Simulation summary

wurtzite Al₀.₆₇Sc₀.₃₃N(0001) capacitor with short-circuited Ta(111) electrodes, 8 cation planes thick, ordered alloy with zigzag chains of the rarer cation, bcc Ta strained to fit the film, single domain, at the interface that the polarization points away from by r2SCAN+rVV10 (remark: not checked against measurements; the electrode is strained by up to 5.3%; an electrode reconstructed; an interface reacted) => areal density of contacts between scandium in the film and tantalum in the electrode 12.1 per nm², shortest Sc(film)–Ta(electrode) distance 3.05 Å, ⟨d⟩ of Sc(film)–Ta(electrode) contacts 3.34 Å